hybrid DFT (HSE06) predicts that carbon replacing oxygen in baddeleyite-type HfO2 (charge +3, spin 1/2, on the O site with 3 Hf at a mean 2.08 Å, about C1 symmetry, nucleus: O with 1 C at 1.38 Å and 2 Hf at 2.20 Å, 1.38 Å from the atom with the most spin) has a smallest-magnitude principal value of the ¹⁷O hyperfine tensor of 5.90 MHz, an oxygen-17 hyperfine interaction tensor eigenvalue with the middle absolute value of 7.64 MHz, a largest-magnitude principal value of the ¹⁷O hyperfine tensor of -50.0 MHz and a core-polarization contribution to the ¹⁷O isotropic hyperfine coupling constant of 14.4 MHz.
hybrid DFT (HSE06) gives the complex formed by fluorine replacing oxygen and a hydrogen interstitial defect in α-quartz SiO2 [P3221] (charge -1, spin 1/2, about C1 symmetry, nucleus: O with 2 Si at 1.59 to 1.68 Å, 3.62 Å from the atom with the most spin) (remark: this charge is never the stable one) a smallest-magnitude principal value of the ¹⁷O hyperfine tensor of -10.2 MHz, an oxygen-17 hyperfine interaction tensor eigenvalue with the middle absolute value of -10.4 MHz, a largest-magnitude principal value of the ¹⁷O hyperfine tensor of -18.7 MHz and a core-polarization contribution to the ¹⁷O isotropic hyperfine coupling constant of 1.92 MHz.